the dissociation of adsorbed CH2CHCH into adsorbed CHCHCH and H on Ir(100) was studied in RPBE//rev-vdW-DF2, where its activation barrier relative to the adsorbed reactant equals 0.10 eV.
the reaction Cu(cyclo[CCH2CH2CHCHCH2CH2CH])* → Cu* + cyclo[CCH2CH2CHCHCH2CH2CH]* on Al/Cu-terminated θ-CuAl2(101) was studied in RPBE//rev-vdW-DF2 (remark: the saddle has no imaginary mode on a rigid slab; the saddle is mainly another motion than the bond's breaking), where its activation barrier relative to the adsorbed reactant equals 0.26 eV.
the reaction Ru(hfac)2(CO)2* → Ru(CF3C(O)CC(CF3)O)(hfac)(CO)2* + H* on Ru(0001) precovered with 13.2 Al per nm² (1.59 nm² cell, hfac: hexafluoroacetylacetonate) was studied in RPBE//rev-vdW-DF2 (remark: the surface itself rearranges; an adsorbed state may be short-lived; the barrier may be too high, as the path starts above the reactants' lowest state; the layer rearranges into a higher form than its reference, and a lower one may exist; the search may have missed a lower arrangement of the layer), where its activation barrier relative to the adsorbed reactant equals 1.99 eV.
the reaction RhCp(CO)2* → RhCp(CO)* + CO* on Rh(211) precovered with 1.7 (Cp) per nm² (cell cross-section 1.78 nm^2) was studied in RPBE//rev-vdW-DF2 (remark: the layer rearranges into a higher form than its reference, and a lower one may exist; an adsorbate's ring lies on the surface, and has nearly left its metal; the search may have missed a lower arrangement of the layer), where its activation barrier relative to the adsorbed reactant equals 0.15 eV.